[vdW-DF-cx] yttrium zirconium germanide (YZrGe) (P4/nmm, no. 129), (100) surface plane, 12.4 Å thick film: N(E) within ~0.2 eV of E_F = 1.054 states/eV per atom